Simulation summary

compound & symmetry & method & calculated E$_g$^dir [eV] \\
\hline
Cd$_6$GeTe$_8$ & Imm2 & HSE06 & 0.22 \\